* BaCaZn10 in Pmmm: r2SCAN mean atoms-in-molecules (AIM) charge on Ba 1.11 e, mean atoms-in-molecules (AIM) charge on Ca 1.37 e, mean atoms-in-molecules (AIM) charge on Zn -0.25 e
* tetragonal Mo2B in I4/mcm: r2SCAN average Bader volume of Mo 13.5 Å^3, average Bader volume of B 9.3 Å^3